Computed values

crystal & symmetry & system & method & remark & result \\
\hline
Ni2TiIn & Fm-3m & r2SCAN structure & LAK & the lattice has imaginary phonons at 295 K in one or more functionals & ρ₀λ product (constant mean free path approximation) 10.5 ×10⁻¹⁶ Ω m² \\
one excess Sn atom in methyl-terminated silicate glass (SiCOH) having 2 methyl groups per 3 Si atoms & - & charge +1, Fermi level at mid-gap, mean over cells' lowest sites & PBEsol on r2SCAN geometries & not checked against measurements; the glass is a bond-switching model & dissolution energy relative to bulk Sn 2.63 eV; solution energy relative to an isolated Sn atom -0.94 eV \\
a single Rh adatom at a B step (with a triangular microfacet), with Ta in every second site of its edge, of Rh(111) & - & - & transition-state theory on PBEsol & the same calculation in r2SCAN+rVV10 missed its lab check on barriers; the added element's arrangement is assumed; the prefactor is assumed, and may be tenfold off; only a scale, as the barrier is under 3 kT & step-edge exchange rate per path for adatom descent at 400 °C 1.2e+11 s⁻¹ \\
ZrO$_{2}$(-111) (monoclinic, hydroxylated, bridging OH at 4.5 nm⁻²) & - & surface O atom (bonded to 2 H and Zr; donating an H bond to O; 0.9 Å above the adsorbate-free surface's top heavy atom) beside reacted BuPO3H2 (split into C4H10O3P (on Zr) and H (on O)), coverage 0.75 per nm² & HSE06 ΔSCF on r2SCAN+rVV10 geometries & its lab check passed, but had no case like this; other products may be lower & binding energy E$_{b}$ of the oxygen 1s level with respect to the vacuum level of the surface without adsorbates (calibrated to one measured line) 537.97 eV; oxygen 1s core-electron binding energy shift (ΔCEBE) from the same level in the substrate 3.34 eV \\
H/GaN(0001), with the reaction site excluded from the H coverage & - & reaction CH3* + H* → CH4(g) (recombinative desorption) at two neighbouring top atoms (B-CH3 and Ga-H), H on three top atoms in four, 1.05 nm² cell & rev-vdW-DF2//r2SCAN+rVV10 & not checked against measurements & reaction energy ΔE$_{r}$ to the isolated products 1.11 eV; energy change of reaction up to the adsorbed products 0.91 eV; energy cost of desorbing the gaseous product from the surface 0.20 eV \\
dried a-SiO$_{2}$ with strained, exposed Si atoms and 1.4 free OH groups per nm² & - & C atom (in C3H7O; bonded to H, O and 2 C) of reacted iPrOH (split into C3H7O (on Si) and H (on O)), coverage 0.69 per nm² & r2SCAN ΔSCF on r2SCAN+rVV10 geometries & not checked against measurements; one small patch, and a learned potential made the glass; the surface is metastable, as it has a lower form; other products may be lower & core-level C 1s binding-energy shift (relative to C bonded to H, O and 2 C in gaseous iPrOH) 0.30 eV; initial-state part of the C 1s shift (relative to C bonded to H, O and 2 C in gaseous iPrOH) 1.15 eV; final-state (screening) part of the C 1s shift (relative to C bonded to H, O and 2 C in gaseous iPrOH) -0.85 eV \\
wurtzite-structure Al$_{0.67}$Sc$_{0.33}$N with 16.7% of its cation sites occupied by La & - & (0001) film at -2% biaxial strain, one quasi-random Al24Sc16La8N48 cell, single domain & LDA & the same calculation in r2SCAN+rVV10 missed its lab check & effective piezoelectric coefficient d$_{33}$,f of a clamped film along the film normal 9.22 pm/V \\
Fd-3m Ge_(1−x)P_x with x = 0.781% (3.4×10²⁰ substitutional P atoms per cm³) & - & periodic array of neutral dopants, at the undoped r2SCAN lattice, no spin-orbit coupling, conduction band edge taken at L & TASK on r2SCAN geometries & not checked against measurements; the sampled k-points may miss some valleys & E$_{F}$ − E$_{C}$ (undoped host with the same number of electrons in jellium) 0.276 eV \\
Ti(N(CH3)2)3(NH3)Cp adsorbed on N/Ti-terminated TiN(100) & - & - & optB88-vdW//rev-vdW-DF2 & the same calculation in rev-vdW-DF2 missed its lab check & energy of formation from Ti(s), CH$_{4}$(g), NH$_{3}$(g) and H$_{2}$(g) 6.95 eV \\
tungsten & Im-3m, cubic & substitutional Ru ($\mathrm{Ru_{W}}$) & PBEsol + defect scattering theory & - & residual resistivity increase per at.% of defects, dilute limit 4.73 μΩ cm per at.% \\
one Co adatom on strained Ru(0001) (ε$_{xx}$ = ε$_{yy}$ = +1.5%) & - & - & PBEsol & not checked against measurements & E$_{a}$ for hopping along the fast-diffusion direction 0.352 eV \\
Ti-doped polar orthorhombic Hf$_{0.5}$Zr$_{0.5}$O$_{2}$ (Pca2₁) with Ti on 6.25% of cation sites & - & (001) film at -3% biaxial strain, one quasi-random Hf15Zr15Ti2O64 cell, single domain, axis 1 the long one and 3 along the polarization as counted from fluorite & LDA & not checked against measurements & stiffness matrix element C44 93 GPa; stiffness matrix element C55 111 GPa; stiffness matrix element C66 162 GPa \\
polar orthorhombic (Pca21) Hf0.5Zr0.5O2 with Ti on 9.38% of the cation sites & - & stress-free, one quasi-random Zr15Hf14Ti3O64 cell, uniform polarization reversal with the polar and spacer layers swapping roles & r2SCAN+rVV10 & - & mean anion–cation relative displacement 0.538 Å; effective anion charge averaged over the switching path -1.95 e \\
silicon & Fd-3m, cubic & Ga on Si's site at the extrinsic stacking fault on (111), charge 0, with its carrier, as in a heavily doped crystal & r2SCAN (VASP) & - & relaxation volume at a bulk-like site far from the fault plane 2.6 Å³ \\
the gas-phase addition VOCl3 + H2O → V(OH)2Cl3 & - & - & ωB97X-D3(BJ) & - & net charge on the V atom in reactant 1 by Hirshfeld partitioning 0.45 e; bond distance d(H–O) (reactant 2, reacting bond) 0.96 Å; second-reactant Mayer bond order for the H–O bond that undergoes reaction 1.00 \\
amorphous Al2O3 with 7.2 OH per nm² & - & In atom (bonded to 3 Cl, and to 3 O of the surface) of intact adsorbed InCl3, coverage 0.90 per nm² & r2SCAN ΔSCF on r2SCAN+rVV10 geometries & not checked against measurements; one small patch, and a learned potential made the glass; the surface is metastable, as it has a lower form; a bond of the surface opens & In 3d5/2 binding energy shift relative to In bonded to 3 Cl in gas-phase InCl$_{3}$ -2.84 eV; initial-state contribution to the indium 3d5/2 chemical shift from indium with 3 bonded chlorine neighbours in InCl$_{3}$ vapour -1.84 eV; In 3d5/2 final-state shift (screening part only) vs. In bonded to 3 Cl in InCl$_{3}$(g) -1.00 eV \\